Calculated properties

We ran SevenNet-0 (machine-learned potential) on rhombohedral MgRu4Ti3 (space group R-3m, #166) (constrained to the MgTi3Fe4 lattice) and found that its shear modulus (Hill average) is 82.97 GPa, its Young's modulus (Hill average) is 229.1 GPa, its elastic constant C11 is 430.8 GPa, its elastic constant C12 is 258.8 GPa, its elastic constant C13 is 260.2 GPa and its elastic constant C33 is 463.2 GPa.
When tetragonal AgAuSc (space group P4/mmm, #123) is calculated with PET-OMAD-S (machine-learned potential), the shear modulus (Hill average) is 45.93 GPa, the Young's modulus (Hill average) is 121.5 GPa, the elastic constant C11 is 138.2 GPa, the elastic constant C12 is 113.5 GPa, the elastic constant C13 is 79.09 GPa and the elastic constant C33 is 214.4 GPa.